Calculated properties

Within r2SCAN+D3(BJ), Zn<sub>4</sub>Mg<sub>2</sub>Se<sub>4</sub>TeS (Cm) (remark: doubtful: it includes the strain energy of another functional's geometry) is found to have a ΔE<sub>mix</sub> vs. Imm2 MgZn<sub>2</sub>Se<sub>2</sub>Te and Imm2 MgZn<sub>2</sub>Se<sub>2</sub>S of 9.298 meV atom⁻¹.